Ni (space group Fm-3m), solute element Ag at the (111)-oriented free surface, unreconstructed vicinal (332), close-packed B-type steps (triangular microfacet), terrace width 11.3 Å, one Ag per 7.3 Å of step length, Ag adatom at an hcp terrace site by PBEsol → magnetic moment of Ag 0.0 μB